Simulation summary

r2SCAN+rVV10 gives a single Co adatom on Ta(110) with Ti in a quarter of its top layer (remark: not checked against measurements; functionals disagree on its spin; the slab's magnetism may be an artefact; the added element's arrangement is assumed) a ΔE_hop, easy direction of 0.483 eV and an energy barrier for the exchange mechanism with a surface atom of 1.433 eV.
r2SCAN ΔSCF on r2SCAN+rVV10 geometries predicts that a C atom (in C11H10Co2O5; bonded to 2 C and 2 Co) of the adsorbed product of the step CCTBA → CO* + C11H10Co2O5* (CCTBA dissociates at its Co-C bond) on pristine platinum (111) substrate (areal coverage of 0.94 per square nanometer) (remark: not checked against measurements; the program warned about the relaxation's electronic state; the product may have lower forms) has a core-level C 1s binding-energy shift (relative to C bonded to 2 C and 2 Co in gaseous CCTBA, after adding the adsorbate-free surface's work function) of -1.23 eV, an initial-state part of the C 1s shift (relative to C bonded to 2 C and 2 Co in gaseous CCTBA, after adding the adsorbate-free surface's work function) of 0.97 eV and a final-state (screening) part of the C 1s shift (relative to C bonded to 2 C and 2 Co in gaseous CCTBA, after adding the adsorbate-free surface's work function) of -2.20 eV.
DFT-r2SCAN predicts that the bound He–vacancy pair, with the vacancy on the Co site, in CoAl in Pm-3m (He coordination: 8 Al + 6 Co) (remark: run without spin, though r2SCAN would give the crystal moments; rough, from a coarse k-mesh) has a relaxation volume of 1.8 Å³.
CCSD(T)//ωB97X-D3(BJ) predicts that the gas-phase dissociative electron attachment e⁻ + SeH(OSiMe3) → SeH⁻ + OSiMe3 (remark: not checked against measurements) has a thermochemical reaction threshold ΔE(0 K) of 0.62 eV.
B3LYP-D4/C-PCM gives the first transition state in the aqueous cleavage of the Zr-O bond of Zr(OSiH3)2(OH)-OSiH3 (a cluster model of a silicate of Zr) by H3PO4 (3 further explicit waters, etchant at 1 mol/L, a path on which the metal first binds the new group; at this point: Zr-O forms) a d(Zr–O) for the bond to the leaving group of 1.976 Å, an unsigned wavenumber of the imaginary mode of 110 cm^-1, a Zr-O distance (forming bond) of 2.873 Å and an angle between the incoming and leaving groups at the reaction center of 75 degrees.
DFT-r2SCAN predicts that Sc-site Ni in ScAl in Pm-3m (element-rich limits at μi = μi(pure element) or where a vacancy formation energy reaches zero, other compounds neglected) (remark: not checked against measurements; may not be converged with the cell's size) has a Ni impurity formation energy in the Sc-rich limit, referenced to bulk Ni of 0.40 eV and a Ni impurity formation energy in the Al-rich limit, referenced to bulk Ni of -0.59 eV.
RPBE//rev-vdW-DF2 predicts that the reaction Sc(Me-amd)3(g) + 3 Al(CH3)3(g) → Al3Sc(s) + 3 CH3CHNCH3(g) + 9/2 C2H4(g) + 3 HCN(g) + 6 H2(g) (Me-amd: N,N'-dimethylacetamidinate) (remark: this method missed its lab check, putting depositions too far uphill) has a ΔrG at 300 °C, pi = 1 bar for every gas of 0.55 eV and a ΔrG at 400 °C, pi = 1 bar for every gas of -0.98 eV.
r2SCAN+rVV10 predicts that an I atom (in H2ISi; bonded to Si) of reacted SiH2I2 (split into H2ISi (on N) and I (with no bond to the surface)) on Si(100)-(2×1), with one NH2 and one H on each dimer, and every NH2 on the same side of the row (coverage 0.85 per nm²) (remark: other products may be lower) has a d_I-Si of 2.45 Å and a height relative to the topmost heavy atom of the surface before adsorption of 2.2 Å.